Calculated properties

alpha-LiAlO2 [R-3m], -1.2% biaxial strain in the (0001) plane / PBEsol / unit-cell parameter a: 2.770 Å / lattice parameter c: 14.23 Å / D_calc: 3.474 g/cm³ / nearest-neighbor distance averaged over all atoms: 1.948 Å / shortest O–X distance (X in the first shell): 1.902 Å / maximum distance from O to its first-shell neighbors: 2.087 Å; vs expt.: unstrained LiAlO2 (α, R-3m): a = 2.799, c = 14.18 Å, density = 3.4 g/cm³ (theoretical density)